Calculated properties

Crystal & Symmetry & Theory & DOS near E$_{F}$ (about ±0.2 eV) [states/eV per atom] \\
\hline
Ga2Al2N3As & Pm & DFT-PBEsol & 0.055 \\
AgCu$_{3}$Ni$_{2}$Sn$_{2}$ & Amm2 & DFT-PBEsol & 0.466 \\